r²SCAN on HSE06 geometries predicts that a cobalt atom occupying a gallium lattice site (Co_Ga) in gallium arsenide (charge -1, spin 3/2, about Td symmetry, nucleus: Ga with 4 As at 2.45 to 2.46 Å, 8.01 Å from the atom with the most spin, mean of 12 alike) (remark: the isotropic part lacks core polarization; in a test radical the isotropic part was over 25% off the all-electron value) has a gallium-69 contact hyperfine constant of 3.80 MHz and a ⁶⁹Ga anisotropic hyperfine parameter b (A∥ = a + 2b) of 0.25 MHz.

GGA-PBEsol gives perovskite BaZrO3 with 1 Al and 1 Ta both substituting for Zr per 8 formula units (lowest arrangement found, stress-free, space group Pm-3m, pseudocubic axes a ≤ b ≤ c) (remark: the same calculation in PBEsol on the r2SCAN+rVV10 structure missed its lab check; its symmetry isn't settled) an optical dielectric constant along the a axis of 4.93, an electronic dielectric constant ε_∞ along b of 4.93 and a high-frequency dielectric constant along c of 4.93.

r²SCAN+rVV10 gives the reaction O-H* + ZnEt2 → O-ZnEt* + C2H6 (first ligand exchange) on α-cristobalite SiO2(101) with 2.4 OSiMe3 and 2.4 OH per nm² (simulation box cross-sectional area: 1.63 nm2) a TS bond length of the new H-C bond of 1.42 Å, a TS bond length of the new Zn-O bond of 2.13 Å, a saddle-point distance R(O···H) of the bond broken in the reaction of 1.25 Å, a saddle-point distance R(Zn···C) of the bond broken in the reaction of 2.10 Å and a lower limit of the transition-state imaginary vibrational frequency of 1233 cm⁻¹.

HSE06+D3(BJ)//r²SCAN+rVV10 predicts that a single Mn atom adsorbed on monolayer 1T-SnS2 (allowing chemical reaction with the surface) (remark: the same calculation in r2SCAN+rVV10 missed its lab check; it reacts with the surface, and a lower structure may well be missing) has an E_bind vs. free atom (> 0 if bound) of 3.03 eV.

r²SCAN+rVV10 gives the short-circuited Rh/o-Hf0.5Zr0.5O2/Rh heterostructure (polar Pca2_1 phase, all layers (111)-oriented) (6 cation planes thick, ordered alloy, fcc Rh strained to fit the film, abrupt single-domain model, polarization counted from cubic fluorite, with 1 O added for each outermost cation at its top interface, polarized away from the top interface, at the interface that the polarization points toward) (remark: not checked against measurements) an interlayer spacing between the last cation layer of the film and the first electrode layer of 2.78 Å, a first-layer buckling of the electrode of 0.18 Å, a σ_Bader (electrode half next to the interface) of -0.80 e/nm², an average net Bader charge of the outermost O in the film of -1.25 e and a maximum height of the film's O atoms above its outermost cation plane of 0.81 Å.

r²SCAN gives an In atom (bonded to 6 O; 3.57 Å from the defect) at an O vacancy (charge +2; the missing O was bonded to 2 In and 1 Ga; nearest metals Ga at 1.7 Å, In at 2.1 Å, In at 2.3 Å, In at 3.2 Å and Ga at 3.3 Å) in a-In–Ga–Zn–O with cation ratio In:Ga:Zn = 3:1:1 (remark: not checked against measurements; a learned potential made the glass; without the cell's charged background, about 0.2 eV higher per unit of positive charge; with the core hole its sign may differ) an In 1s binding energy shift in the initial-state approximation, relative to the In mean in the pristine film of 0.54 eV and an initial-state In 1s core-level shift (CLS) from the same atom's binding energy in the pristine structure of 0.16 eV.

r²SCAN-D4/SMD//B3LYP-D4 with no outer waters gives the aqueous conversion of [TaO(C2H4NO2)(OH)4]²⁻ (distorted octahedral, singlet, ligand bound by 1 amine N) to [TaO2(C2H4NO2)(OH)2]²⁻ (octahedral, singlet, ligand bound by 1 amine N and 1 carboxyl O) (balanced by liquid water; ligand, in any protonation state: glycinate) (remark: not checked against measurements) a standard-state Gibbs free energy change (25 °C) of 6.2 kJ/mol.

r²SCAN predicts that a native oxygen interstitial (O_i) in hexagonal lanthanum oxide (net spin moment: 0 μB for charge 0, 1 μB for charge -1, metastable defect configuration for charge -1) (remark: one charge is never the lowest (negative U); depends on the cell's size; from an extrapolated curve; such values missed their lab check) has an energy released on relaxing charge state -1 from the equilibrium geometry of charge state 0 to its own of 0.78 eV and a HR factor, q = -1, starting at the q = 0 geometry of 24.

optB88-vdW on rev-vdW-DF2 geometries predicts that an ordered monolayer of the alkyne C8H6 (R-C≡CH → RCC* + ½ H2, R = phenyl) on pristine (111) facet of Ir (surface density 4.49 molecules per nm², 2 in each cell) (remark: this kind of calculation missed its lab check; such changes were mostly too negative; noisy by about 0.05 eV) has a change in work function after coating (Δφ) of -2.43 eV.

r²SCAN+rVV10 gives a free-standing (001) film of 4 cation layers cut from tetragonal (P42/nmc) ZrO2 (indexed on a 3.6 × 3.6 × 5.2 Å cell, with 2 H2O taken up on each face per 26 Å² cell) (remark: not checked against measurements; it may have no barrier to the lower form; only metastable) a mean surface M–(μ_2-O) bond distance of 2.02 Å, a mean net Bader charge of surface O coordinated to 2 metal atoms of -1.27 e, a mean surface M–(μ_4-O) bond distance of 2.24 Å and a mean net Bader charge of surface O coordinated to 4 metal atoms of -1.34 e.

PBEsol ΔSCF on r²SCAN+rVV10 geometries predicts that a Ta atom (bonded to 4 N, and to O of the surface) of intact adsorbed Ta(NtBu)(NEt2)3 on bare α-Al2O3(0001) (coverage 0.73 per nm²) (remark: its lab check passed, but had no case like this; partly dissociated, with a bond stretched by over 18%; its calibration, in a metal, may not carry over; less sure for a transition metal in a compound) has a Ta 4f7/2 binding energy (referenced to the vacuum level of the adsorbate-free surface, calibrated to one measured line) of 29.62 eV.

r²SCAN + T-matrix and Boltzmann transport predicts that a vanadium atom occupying a silicon lattice site in beta-silicon nitride (1×10²⁰ cm⁻³ of defects in the +1 charge state, neglecting phonon-carrier scattering) (remark: this method missed its lab check on dopants that give free carriers; the defect's scattering is probably a little low; this method makes the pure crystal's conductivity far too high) has a phonon thermal conductivity normal to the c-axis at 300 K of 92.2 W/(m·K) and a phonon thermal conductivity parallel to the c-axis at T = 300 K of 181 W/(m·K).

r²SCAN with a full core hole gives an O atom (neighbours Zn at 1.88 Å (which has 4 O), Zn at 1.89 Å (3 O), Zn at 1.91 Å (4 O); 3.21 Å from the defect) at an O vacancy (charge 0; the missing O was bonded to 1 Ga and 3 Zn; nearest metals Zn at 1.6 Å, Zn at 1.7 Å, Ga at 1.8 Å, Zn at 2.3 Å and Zn at 3.5 Å) in gallium zinc oxide (amorphous, 1 Ga per 2 Zn) (broadening width 1 eV, energies corrected to reproduce the experimental peak in ZnO) (remark: not checked against measurements; a learned potential made the glass) an O K-edge absorption cross section at the 1st of 4 peaks of 1.00 Mb, a cross section at the 2nd of 4 maxima in the O K-edge NEXAFS of 0.77 Mb, a σ_peak (O K-edge XAS, peak 3 of 4) of 0.56 Mb and a photoabsorption cross-section σ at O K-edge peak 4 of 4 of 0.53 Mb.

r²SCAN+rVV10//rev-vdW-DF2 predicts that the reaction Ni(CH2CHCH2)(Cp)* → Ni(CH2CCH2)(Cp)* + H* on Si-terminated NiSi2(111) precovered with 5.2 H per nm² (slab area 1.15 × 10⁻¹⁴ cm² per cell) (remark: the same calculation in rev-vdW-DF2 missed its lab check on clean surfaces' barriers; the saddle is mainly another motion than the bond's breaking) has an activation energy (E_a) relative to the adsorbed reactant state of 1.50 eV and an E_a,app (from the gas-phase reactant) of -0.26 eV.

rev-vdW-DF2 on r²SCAN+rVV10 geometries gives the reaction Si-H + HCl → Si-Cl + H2 of one molecule with one Si-H bond in silicon-rich a-SiN:H ([H] = 13 at.%, cell composition Si52N56H16) (average of 3 typical bonds) (remark: the same calculation in r2SCAN+rVV10 missed its lab check on reaction energies; the glass is a bond-switching model; many such bonds gave no path) a reaction energy (relative to the gas-phase molecule and pristine glass, by-product in the gas phase, negative if exothermic) of -0.46 eV.

PBEsol on r²SCAN geometries predicts that Os on N's site in TaN in P-62m (remark: not checked against measurements; may not be converged with the cell's size) has a solution energy of Os relative to bulk Os and N2 of 8.97 eV.